Relaxed structures from a DFT study of RhCl(PF3)2 adsorbed on Rh(211) precovered with 5.6 Cl per nm²

They can include metastable forms and reference structures, such as a clean host or a free molecule. Learned potentials proposed many of the starting structures, and made any amorphous part.

A slab (Cl11F6P2Rh121), relaxed in rev-vdW-DF2 with the first 60 atoms held:
140
Lattice="13.4753 0 0 -2.6951 13.2031 0 0 0 25" pbc="T T F"
Rh 6.738 0 6
Rh -0.27 1.32 6
Rh 6.199 2.641 6
Rh -0.808 3.961 6
Rh 5.66 5.281 6
Rh -1.347 6.601 6
Rh 5.121 7.922 6
Rh -1.887 9.242 6
Rh 4.582 10.562 6
Rh -2.426 11.883 6
Rh 2.156 0.44 6.778
Rh 8.624 1.76 6.778
Rh 1.617 3.081 6.778
Rh 8.085 4.401 6.778
Rh 1.078 5.721 6.778
Rh 7.546 7.042 6.778
Rh 0.539 8.362 6.778
Rh 7.007 9.682 6.778
Rh 0 11.002 6.778
Rh 6.468 12.323 6.778
Rh 11.05 0.88 7.556
Rh 4.043 2.2 7.556
Rh 10.511 3.521 7.556
Rh 3.504 4.841 7.556
Rh 9.972 6.161 7.556
Rh 2.965 7.482 7.556
Rh 9.433 8.802 7.556
Rh 2.426 10.122 7.556
Rh 8.894 11.443 7.556
Rh 1.887 12.763 7.556
Rh 0 0 8.334
Rh 6.468 1.32 8.334
Rh -0.539 2.641 8.334
Rh 5.929 3.961 8.334
Rh -1.078 5.281 8.334
Rh 5.39 6.601 8.334
Rh -1.617 7.922 8.334
Rh 4.851 9.242 8.334
Rh -2.156 10.562 8.334
Rh 4.312 11.883 8.334
Rh 8.894 0.44 9.112
Rh 1.887 1.76 9.112
Rh 8.355 3.081 9.112
Rh 1.347 4.401 9.112
Rh 7.816 5.721 9.112
Rh 0.808 7.042 9.112
Rh 7.277 8.362 9.112
Rh 0.27 9.682 9.112
Rh 6.738 11.002 9.112
Rh -0.269 12.323 9.112
Rh 4.312 0.88 9.89
Rh 10.78 2.2 9.89
Rh 3.773 3.521 9.89
Rh 10.241 4.841 9.89
Rh 3.234 6.161 9.89
Rh 9.702 7.482 9.89
Rh 2.695 8.802 9.89
Rh 9.163 10.122 9.89
Rh 2.156 11.443 9.89
Rh 8.624 12.763 9.89
Rh 5.642 5.277 10.641
Rh 12.114 6.604 10.637
Rh 5.101 7.915 10.64
Rh 4.574 10.563 10.64
Rh 11.035 11.875 10.637
Rh 4.035 13.193 10.639
Rh 13.187 1.332 10.658
Rh 6.186 2.634 10.658
Rh 12.648 3.948 10.662
Rh 11.573 9.239 10.652
Rh 2.131 0.436 11.395
Rh 8.603 1.757 11.44
Rh 8.051 4.398 11.436
Rh 1.051 5.718 11.402
Rh 7.531 7.042 11.405
Rh 0.514 8.357 11.44
Rh 6.989 9.666 11.423
Rh -0.03 11.002 11.437
Rh 6.445 12.317 11.439
Rh 1.602 3.083 11.463
Rh 11.058 0.872 12.18
Rh 4.052 2.205 12.178
Rh 10.504 3.523 12.212
Rh 3.515 4.85 12.202
Rh 9.972 6.159 12.187
Rh 2.963 7.494 12.194
Rh 9.437 8.8 12.207
Rh 2.43 10.116 12.172
Rh 8.896 11.448 12.189
Rh 1.894 12.759 12.186
Rh 6.457 1.288 13.005
Rh 12.368 5.289 12.971
Rh 5.368 6.584 12.982
Rh 11.84 7.926 13.021
Rh 4.833 9.239 12.979
Rh 11.281 10.548 13.004
Rh 4.303 11.878 13.009
Rh 10.772 13.193 12.96
Rh -0.501 2.658 13.072
Rh 5.923 3.954 13.057
Rh 8.892 0.417 13.722
Rh 1.893 1.78 13.724
Rh 8.348 3.073 13.736
Rh 1.37 4.413 13.718
Rh 7.761 5.705 13.691
Rh 0.74 7.048 13.702
Rh 7.247 8.354 13.682
Rh 0.232 9.669 13.717
Rh 6.674 10.986 13.704
Rh -0.313 12.305 13.686
Rh 4.33 0.855 14.445
Rh 2.13 11.453 14.421
Rh 10.719 2.186 14.489
Rh 3.795 3.553 14.511
Rh 10.279 4.804 14.486
Rh 3.317 6.153 14.489
Rh 9.752 7.521 14.491
Rh 2.681 8.861 14.471
Rh 9.16 10.108 14.498
Rh 8.675 12.778 14.47
Rh 6.142 2.475 15.443
Cl 12.843 2.662 15.468
Cl 2.298 0.417 15.746
Cl 1.14 5.755 15.729
Cl 7.563 6.996 15.709
Cl 6.955 10.262 15.908
Cl 4.067 7.804 16.025
Cl 1.086 10.005 16.041
Cl 10.135 11.64 15.999
Cl 9.82 0.586 16.078
Cl 8.254 3.647 16.08
Cl 11.015 6.342 16.11
F 4.163 12.574 16.461
P 4.782 3.659 16.791
P 6.348 0.812 16.858
F 5.007 5.205 17.005
F 3.272 3.471 17.279
F 5.083 0.37 17.687
F 7.326 1.052 18.066
F 5.357 3.268 18.241

A slab (Cl11F6P2Rh121), relaxed in rev-vdW-DF2 with the first 60 atoms held:
140
Lattice="13.4753 0 0 -2.6951 13.2031 0 0 0 25" pbc="T T F"
Rh 6.738 0 6
Rh -0.27 1.32 6
Rh 6.199 2.641 6
Rh -0.808 3.961 6
Rh 5.66 5.281 6
Rh -1.347 6.601 6
Rh 5.121 7.922 6
Rh -1.887 9.242 6
Rh 4.582 10.562 6
Rh -2.426 11.883 6
Rh 2.156 0.44 6.778
Rh 8.624 1.76 6.778
Rh 1.617 3.081 6.778
Rh 8.085 4.401 6.778
Rh 1.078 5.721 6.778
Rh 7.546 7.042 6.778
Rh 0.539 8.362 6.778
Rh 7.007 9.682 6.778
Rh 0 11.002 6.778
Rh 6.468 12.323 6.778
Rh 11.05 0.88 7.556
Rh 4.043 2.2 7.556
Rh 10.511 3.521 7.556
Rh 3.504 4.841 7.556
Rh 9.972 6.161 7.556
Rh 2.965 7.482 7.556
Rh 9.433 8.802 7.556
Rh 2.426 10.122 7.556
Rh 8.894 11.443 7.556
Rh 1.887 12.763 7.556
Rh 0 0 8.334
Rh 6.468 1.32 8.334
Rh -0.539 2.641 8.334
Rh 5.929 3.961 8.334
Rh -1.078 5.281 8.334
Rh 5.39 6.601 8.334
Rh -1.617 7.922 8.334
Rh 4.851 9.242 8.334
Rh -2.156 10.562 8.334
Rh 4.312 11.883 8.334
Rh 8.894 0.44 9.112
Rh 1.887 1.76 9.112
Rh 8.355 3.081 9.112
Rh 1.347 4.401 9.112
Rh 7.816 5.721 9.112
Rh 0.808 7.042 9.112
Rh 7.277 8.362 9.112
Rh 0.27 9.682 9.112
Rh 6.738 11.002 9.112
Rh -0.269 12.323 9.112
Rh 4.312 0.88 9.89
Rh 10.78 2.2 9.89
Rh 3.773 3.521 9.89
Rh 10.241 4.841 9.89
Rh 3.234 6.161 9.89
Rh 9.702 7.482 9.89
Rh 2.695 8.802 9.89
Rh 9.163 10.122 9.89
Rh 2.156 11.443 9.89
Rh 8.624 12.763 9.89
Rh 13.188 1.311 10.649
Rh 12.648 3.965 10.64
Rh 12.114 6.591 10.642
Rh 5.103 7.915 10.649
Rh 11.582 9.242 10.63
Rh 4.567 10.555 10.632
Rh 11.038 11.874 10.635
Rh 6.713 0.012 10.662
Rh 6.183 2.633 10.654
Rh 5.639 5.29 10.66
Rh 2.137 0.444 11.431
Rh 1.581 3.072 11.411
Rh 8.062 4.398 11.405
Rh 7.53 7.024 11.418
Rh 0.517 8.35 11.397
Rh 6.986 9.689 11.424
Rh -0.021 10.987 11.437
Rh 6.438 12.32 11.397
Rh 8.606 1.761 11.461
Rh 1.065 5.711 11.459
Rh 11.051 0.87 12.172
Rh 4.031 2.207 12.223
Rh 10.516 3.53 12.19
Rh 3.496 4.836 12.197
Rh 9.981 6.185 12.215
Rh 2.967 7.473 12.213
Rh 9.423 8.791 12.197
Rh 2.427 10.129 12.199
Rh 8.9 11.437 12.193
Rh 1.89 12.755 12.193
Rh 12.916 2.626 13.018
Rh 5.908 3.963 12.973
Rh 12.387 5.265 12.994
Rh -1.62 7.931 12.96
Rh 4.813 9.261 12.959
Rh -2.155 10.556 12.995
Rh 4.302 11.876 12.971
Rh 10.769 13.173 12.999
Rh 6.495 1.328 13.059
Rh 5.411 6.6 13.062
Rh 8.888 0.45 13.724
Rh 1.851 1.721 13.727
Rh 8.371 3.085 13.718
Rh 1.287 4.393 13.747
Rh 7.799 5.721 13.701
Rh 0.792 7.014 13.706
Rh 7.293 8.374 13.706
Rh 0.208 9.683 13.708
Rh 6.707 10.977 13.697
Rh -0.271 12.308 13.698
Rh 9.153 10.152 14.427
Rh 8.652 12.742 14.447
Rh 4.218 0.887 14.507
Rh 10.767 2.218 14.497
Rh 3.858 3.524 14.461
Rh 10.305 4.802 14.477
Rh 3.184 6.151 14.476
Rh 9.754 7.565 14.536
Rh 2.744 8.756 14.477
Rh 2.152 11.449 14.502
Cl 5.908 7.401 15.349
Rh 13.116 1.232 15.399
Cl 6.373 1.399 15.444
Cl 0.565 8.345 15.721
Cl 6.617 12.261 15.747
Cl 1.253 3.034 15.823
Cl 8.162 4.402 15.75
Cl 11.238 6.363 15.946
Cl 3.609 10.301 16.022
Cl 0.966 12.611 16.271
Cl 3.918 4.928 16.357
Cl 9.217 8.989 16.423
F -1.908 11.486 16.382
P 11.508 2.199 16.769
P -2.59 12.836 16.826
F 11.709 3.719 17.145
F 9.996 1.958 17.233
F 9.699 12.2 17.642
F -1.646 13.184 18.035
F 12.06 1.671 18.188

A slab (Cl11F6P2Rh121), relaxed in rev-vdW-DF2 with the first 60 atoms held:
140
Lattice="13.4753 0 0 -2.6951 13.2031 0 0 0 25" pbc="T T F"
Rh 6.738 0 6
Rh -0.27 1.32 6
Rh 6.199 2.641 6
Rh -0.808 3.961 6
Rh 5.66 5.281 6
Rh -1.347 6.601 6
Rh 5.121 7.922 6
Rh -1.887 9.242 6
Rh 4.582 10.562 6
Rh -2.426 11.883 6
Rh 2.156 0.44 6.778
Rh 8.624 1.76 6.778
Rh 1.617 3.081 6.778
Rh 8.085 4.401 6.778
Rh 1.078 5.721 6.778
Rh 7.546 7.042 6.778
Rh 0.539 8.362 6.778
Rh 7.007 9.682 6.778
Rh 0 11.002 6.778
Rh 6.468 12.323 6.778
Rh 11.05 0.88 7.556
Rh 4.043 2.2 7.556
Rh 10.511 3.521 7.556
Rh 3.504 4.841 7.556
Rh 9.972 6.161 7.556
Rh 2.965 7.482 7.556
Rh 9.433 8.802 7.556
Rh 2.426 10.122 7.556
Rh 8.894 11.443 7.556
Rh 1.887 12.763 7.556
Rh 0 0 8.334
Rh 6.468 1.32 8.334
Rh -0.539 2.641 8.334
Rh 5.929 3.961 8.334
Rh -1.078 5.281 8.334
Rh 5.39 6.601 8.334
Rh -1.617 7.922 8.334
Rh 4.851 9.242 8.334
Rh -2.156 10.562 8.334
Rh 4.312 11.883 8.334
Rh 8.894 0.44 9.112
Rh 1.887 1.76 9.112
Rh 8.355 3.081 9.112
Rh 1.347 4.401 9.112
Rh 7.816 5.721 9.112
Rh 0.808 7.042 9.112
Rh 7.277 8.362 9.112
Rh 0.27 9.682 9.112
Rh 6.738 11.002 9.112
Rh -0.269 12.323 9.112
Rh 4.312 0.88 9.89
Rh 10.78 2.2 9.89
Rh 3.773 3.521 9.89
Rh 10.241 4.841 9.89
Rh 3.234 6.161 9.89
Rh 9.702 7.482 9.89
Rh 2.695 8.802 9.89
Rh 9.163 10.122 9.89
Rh 2.156 11.443 9.89
Rh 8.624 12.763 9.89
Rh 13.195 1.326 10.638
Rh 12.66 3.956 10.631
Rh 5.639 5.279 10.649
Rh 5.101 7.912 10.641
Rh 4.566 10.568 10.635
Rh 11.038 11.878 10.629
Rh 6.722 0.004 10.653
Rh 6.181 2.643 10.668
Rh 12.106 6.613 10.659
Rh 11.571 9.234 10.65
Rh 2.135 0.444 11.399
Rh 8.603 1.759 11.442
Rh 8.054 4.404 11.447
Rh 1.054 5.707 11.397
Rh 7.523 7.05 11.434
Rh 0.525 8.349 11.424
Rh 6.984 9.677 11.399
Rh -0.024 11.004 11.421
Rh 6.447 12.322 11.443
Rh 1.609 3.078 11.463
Rh 11.065 0.889 12.192
Rh 4.033 2.22 12.212
Rh 10.512 3.511 12.203
Rh 3.515 4.836 12.22
Rh 9.97 6.145 12.193
Rh 2.972 7.492 12.209
Rh 9.432 8.809 12.201
Rh 2.432 10.109 12.189
Rh 8.897 11.459 12.188
Rh 1.881 12.751 12.191
Rh 6.45 1.279 13.003
Rh -0.54 2.642 12.992
Rh 12.38 5.276 12.955
Rh 5.376 6.582 12.989
Rh 4.834 9.248 12.966
Rh 11.281 10.559 12.971
Rh 4.308 11.888 13.004
Rh 10.767 13.196 12.961
Rh 5.946 3.956 13.068
Rh -1.593 7.925 13.065
Rh 8.919 0.434 13.727
Rh 1.831 1.774 13.728
Rh 1.333 4.376 13.726
Rh 7.811 5.734 13.725
Rh 0.79 7.039 13.686
Rh 7.231 8.376 13.681
Rh 0.267 9.686 13.692
Rh 6.672 11.005 13.692
Rh -0.325 12.281 13.685
Rh 8.337 3.068 13.779
Rh 4.289 0.833 14.447
Rh 2.126 11.456 14.429
Rh 10.855 2.195 14.49
Rh 10.303 4.869 14.463
Rh 3.289 6.131 14.479
Rh 9.668 7.451 14.508
Rh 2.714 8.838 14.525
Rh 9.199 10.108 14.474
Rh 8.689 12.79 14.48
Rh 3.801 3.525 14.594
Rh 6.16 2.354 15.348
Cl 11.742 8.179 15.441
Cl 2.21 0.413 15.716
Cl 0.92 5.726 15.663
Cl 6.964 9.816 15.725
Cl 9.802 0.522 16.048
Cl 7.993 6.618 15.961
Cl 4.142 7.647 16.037
Cl 11.539 3.786 16.133
Cl 10.044 11.64 16.064
Cl 8.098 3.417 16.153
Cl 1.756 10.144 16.32
F 4.236 12.623 16.519
P 3.938 3.861 16.744
P 6.187 0.772 16.846
F 5.197 4.61 17.331
F 4.919 0.148 17.54
F 2.848 4.706 17.512
F 3.892 2.64 17.75
F 6.974 1.137 18.162
